Simulation summary

- (2×1)-reconstructed Ge(100) with SH/H-capped dimers (one of each per dimer), every SH on the same side of the row, etch step (*Ge)2(*GeH)Ge(SH) + HF(g) + HF(g) → (*Ge)2(*GeH)GeF + HF(g) + H2S(g) (HF replacing SH, with a second HF as the proton's relay), at a site where one Ge atom starts bonded to S at 2.26, Ge at 2.45, Ge at 2.46, Ge at 2.50 Å, 1.28 nm² cell: RPBE//r²SCAN+rVV10 (remark: not checked against measurements) co-adsorption energy of both molecules before reaction (negative if bound) -0.38 eV, reaction energy (from the separated reactants to the separated products) -0.04 eV, reaction energy (from the separated reactants to the adsorbed products, before desorption) 0.10 eV, desorption energy of both gaseous products -0.14 eV
- OH-terminated α-quartz SiO2(0001) (geminal silanols, 9.7 OH/nm²), etch step (*O)Si(OH)3 + H2O(g) + H2O(g) → *OH + H2O(g) + Si(OH)4(g) (H2O breaking the last Si-O back bond, with a second H2O as the proton's relay; once the site has reacted with 1 H2O), simulation cell of 1.44 nm²: HSE06-D3(BJ)//r²SCAN+rVV10 with a ωB97M-V cluster correction (remark: not checked against measurements) co-adsorption energy of both molecules before reaction (negative if bound) -1.11 eV, reaction energy (from the separated reactants to the separated products) 1.22 eV, reaction energy (from the separated reactants to the adsorbed products, before desorption) -0.94 eV
- Si(111) with one H on each top Si atom, etch step (*Si)SiF3 + HF(g) + HF(g) → *SiH + HF(g) + SiF4(g) (HF breaking the last Si-Si back bond, with a second HF as the proton's relay; once the site has reacted with 2 HF), surface area of 1.15 nm² per cell: RPBE//r²SCAN+rVV10 (remark: not checked against measurements) co-adsorption energy of both molecules before reaction (negative if bound) -0.26 eV, reaction energy (from the separated reactants to the separated products) -1.99 eV, reaction energy (from the separated reactants to the adsorbed products, before desorption) -1.76 eV, desorption energy of both gaseous products -0.23 eV
- fluorinated rutile TiO2(110) surface with 5.2 terminal and 5.2 bridging F atoms per nm², etch step *TiF2 + *O + HF(g) + HF(g) → *TiF2-F + *O-H + HF(g) (HF splitting its H-F bond over TiF2 and O, with a second HF as the proton's relay), reactant geometry around one Ti of the site: r(Ti-O) = 1.86, 1.90, 1.90, 2.02 Å, r(Ti-F) = 1.97, 1.97 Å, in-plane cell area 1.15 nm²: rev-vdW-DF2//r²SCAN+rVV10 (remark: not checked against measurements; sensitive to the slab's thickness; the surface is metastable, as it has a lower form) co-adsorption energy of both molecules before reaction (negative if bound) -0.54 eV, reaction energy (from the separated reactants to the separated products) 0.61 eV, reaction energy (from the separated reactants to the adsorbed products, before desorption) 0.32 eV